formula; case; functional; remark; result
SiOCH model surface of methylated a-SiO₂ (2.8 Si-CH₃/nm², 1.4 OH/nm²); "reaction O-H* + SiH2I2 → O-SiH2I* + HI at a full inhibitor layer of (dimethylamino)trimethylsilane (bound by SiMe3(NMe2) + H* → SiC3H9* + C2H7N; 0.7 per nm²), surface cell area 1.45 nm², p = 10 Pa"; transition-state theory on r2SCAN+rVV10; "not checked against measurements; one patch of a glass that a learned potential made; the slab may have a lower form; with estimated vibrations"; "log10(net TOF / s⁻¹) at 250 °C, without competing reactions -9.6; log10(net TOF / s⁻¹) at 400 °C, without competing reactions -7.7; log10(net TOF / s⁻¹) at 550 °C, without competing reactions -6.5"
bare W(110); "reaction HfCl4 → HfCl4* (between the inhibitors) at a full inhibitor layer of diethyl disulfide (bound by Et2S2 → 2 C2H5S*; 2.7 per nm²), less one molecule per cell,, 1.48 nm² cell, gas at 10 Pa"; transition-state theory on r2SCAN+rVV10; "not checked against measurements; from a constrained structure, not a true saddle; the inhibitors move aside, over an unknown barrier; the top may be a constrained point on the way into the layer; with estimated vibrations"; "log10(net TOF / s⁻¹) at 150 °C, without competing reactions 4.1; log10(net TOF / s⁻¹) at 250 °C, without competing reactions 4.0; log10(net TOF / s⁻¹) at 350 °C, without competing reactions 3.6"